cubic Laves phase Cr2Ta, Ru_Cr defect, on 1 of 16 sublattice sites
functional: optB86b-vdW
density of states within about 0.4 eV of the Fermi energy: 1.153 states/eV per atom

RhNb (P2/m), Cu_Rh defect (site 2 of 2), on 1 of 12 sublattice sites
functional: HSE12s
remark: doubtful: the cell isn't fully relaxed
density of states within about 0.4 eV of the Fermi energy: 0.441 states/eV per atom

Ta4Ti (R-3m), Nb_Ti defect, on 1 of 7 sublattice sites
functional: PBEsol
density of states within about 0.4 eV of the Fermi energy: 1.460 states/eV per atom

Al8NbPt6 (Cm), middle pair
functional: PBEsol
density of states within about 0.4 eV of the Fermi energy: 0.311 states/eV per atom
pair association energy (negative favors association): -0.799 eV

Al5Ga2Ag (C2/m), Zn_Ag defect, on 1 of 4 sublattice sites
functional: PBEsol
density of states within about 0.4 eV of the Fermi energy: 0.352 states/eV per atom

Ir7Ga (Fm-3m), neutral Ga vacancy, 32-atom cell
functional: OFR2
remark: doubtful
density of states within about 0.4 eV of the Fermi energy: 0.848 states/eV per atom

CuMgCa (P31m), V_Mg[0] defect, cell size N_atoms = 27
functional: HSE06
density of states within about 0.4 eV of the Fermi energy: 0.481 states/eV per atom

NiIr3B3 (R-3), Se_B defect, 16.7% Se doping
functional: r²SCAN
density of states within about 0.4 eV of the Fermi energy: 0.346 states/eV per atom

AuInSb (F-43m)
functional: r²SCAN
density of states within about 0.4 eV of the Fermi energy: 0.495 states/eV per atom

Hf4AuZnC2 (P-6m2), O substituting for C, 1 in 8
functional: HSE06
density of states within about 0.4 eV of the Fermi energy: 0.417 states/eV per atom

Ca2Pt3PdGe4 (P-4m2)
functional: HSE06
density of states within about 0.4 eV of the Fermi energy: 0.354 states/eV per atom

pentaniobium trisilicide (Fmmm), Ti_Si defect (10-fold site), on 1 of 12 sublattice sites
functional: r2SCAN+SOC
density of states within about 0.4 eV of the Fermi energy: 0.425 states/eV per atom

Co6NbTa6 (R-3m)
functional: HSEsol
density of states within about 0.4 eV of the Fermi energy: 0.680 states/eV per atom

W3V2Ta (P4/mmm), Vac_V[0] defect, cell size N_atoms = 24
functional: HSE03
density of states within about 0.4 eV of the Fermi energy: 0.735 states/eV per atom

PdRuYSi2 (I-4m2), Ga_Si defect, on 1 of 10 sublattice sites
functional: HSE06
density of states within about 0.4 eV of the Fermi energy: 0.301 states/eV per atom

Fe5MnNi6 (Cm)
functional: PBEsol
density of states within about 0.4 eV of the Fermi energy: 1.164 states/eV per atom
spin polarization near EF: -20.08 %
highest spin magnetic moment among all atomic sites: 2.718 μ_B
E_mix (ref. NiFe and NiMn, both P2/m): 20.18 meV per atom

Rh7Mg4As6 (Im-3m), V_As[0] defect, cell size N_atoms = 34
functional: HSE06
density of states within about 0.4 eV of the Fermi energy: 0.259 states/eV per atom

AlNi2Ti3 (P4/mmm)
functional: optB86b-vdW
density of states within about 0.4 eV of the Fermi energy: 1.105 states/eV per atom

MgRuO4 (P21/c)
functional: PBEsol
density of states within about 0.4 eV of the Fermi energy: 0.650 states/eV per atom
polycrystalline shear modulus in the Voigt-Reuss-Hill approximation: 81.14 GPa
aggregate Young's modulus Y (VRH): 204.0 GPa
Hill-averaged Poisson ratio: 0.257
vL (polycrystal): 7.060 km/s
transverse wave speed cT in a polycrystalline solid: 4.038 km/s

La4BiTe7 (P-4m2), neutral Te vacancy (site 1 of 5), 24-atom cell
functional: r²SCAN
density of states within about 0.4 eV of the Fermi energy: 0.249 states/eV per atom

CaLa2Zn (P4/mmm)
functional: r2SCAN+SOC
density of states within about 0.4 eV of the Fermi energy: 1.134 states/eV per atom

Sn3Cu10 (P6_3/m), Cd_Sn defect, on 1 of 6 sublattice sites
functional: PBEsol
remark: doubtful
density of states within about 0.4 eV of the Fermi energy: 0.228 states/eV per atom

dizirconium silicide (I4/mcm), Ba_Zr defect, on 1 of 16 sublattice sites
functional: r2SCAN+rVV10
density of states within about 0.4 eV of the Fermi energy: 0.627 states/eV per atom

tantalum diselenide (Cm), Si_Se defect (site 1 of 2), on 1 of 24 sublattice sites
functional: r2SCAN+D3(BJ)
density of states within about 0.4 eV of the Fermi energy: 0.465 states/eV per atom